Computed values

crystal & space group & method & result \\
\hline
LaYRh$_{4}$Si$_{4}$ & P4/mmm, no. 123 & r2SCAN & mean Bader charge (La) 1.55 e; mean Bader charge (Y) 1.78 e; mean Bader charge (Rh) -1.03 e; mean Bader charge (Si) 0.20 e \\
Y$_{6}$AgGa$_{2}$ & Immm, no. 71 & r2SCAN & mean Bader charge (Y) 1.13 e; mean Bader charge (Ag) -2.56 e; mean Bader charge (Ga) -2.10 e \\
C12N2Br2F8 & P21/c & r2SCAN+rVV10 & mean Bader charge (C) 0.52 e; mean Bader charge (N) -0.48 e; mean Bader charge (Br) 0.07 e; mean Bader charge (F) -0.67 e \\
TiVB & Cmcm, no. 63 & r2SCAN & mean Bader charge (Ti) 1.35 e; mean Bader charge (V) -0.11 e; mean Bader charge (B) -1.24 e \\
BaSrLaBiO$_{6}$ & P-1, no. 2 & r2SCAN & mean Bader charge (Ba) 1.58 e; mean Bader charge (Sr) 1.63 e; mean Bader charge (La) 2.11 e; mean Bader charge (Bi) 2.57 e; mean Bader charge (O) -1.31 e \\
HfCuGaGe & P4/nmm, no. 129 & r2SCAN & mean Bader charge (Hf) 1.49 e; mean Bader charge (Cu) -0.23 e; mean Bader charge (Ga) -0.41 e; mean Bader charge (Ge) -0.86 e \\
RhFe$_{2}$Cl$_{8}$ & #8 & r2SCAN+U+rVV10 & mean Bader charge (Fe) 1.46 e; mean Bader charge (Rh) 1.00 e; mean Bader charge (Cl) -0.49 e \\
Ti$_{4}$AlC$_{2}$ & Cmcm, no. 63 & r2SCAN & mean Bader charge (Ti) 1.34 e; mean Bader charge (Al) -1.25 e; mean Bader charge (C) -2.05 e \\